Compound & Symmetry & Method & Result \\
\hline
FePdAs & P21/m & r2SCAN & maximum on-site magnetic moment 2.63 μB; saturation magnetization 0.00 T; magnitude of the spin polarisation P at the Fermi energy 0.00 %; E(lowest non-FM order) − E(FM) -57 meV per magnetic atom \\
Mg$_2$VO$_3$ & I4/mmm, No. 139 & r2SCAN & maximum on-site magnetic moment 2.12 μB; saturation magnetization 0.00 T; E(lowest non-FM order) − E(FM) -253 meV per magnetic atom \\
Bi$_6$RuO$_{12}$ & P$\bar{1}$, No. 2 & r2SCAN & maximum on-site magnetic moment 1.06 μB; saturation magnetization 0.00 T; magnitude of the spin polarisation P at the Fermi energy 0.00 %; E(lowest non-FM order) − E(FM) -5 meV per magnetic atom \\
CsNiO$_2$ & I$\bar{4}$2d, No. 122 & r2SCAN+U & maximum on-site magnetic moment 1.79 μB; saturation magnetization 0.00 T; E(lowest non-FM order) − E(FM) -279 meV per magnetic atom \\